Calculated properties

compound & space group & method & enthalpy of formation [eV atom⁻¹] \\
\hline
CdN$_{4}$ & C2/m & DFT-LDA & 0.05 \\